Simulation summary

DD-PBE0 on r²SCAN geometries run on additional magnesium atom in the amorphous Y2O3 matrix, Fermi energy at midgap (remark: not checked against measurements; a learned potential made the glass) finished: most stable charge state = 2 e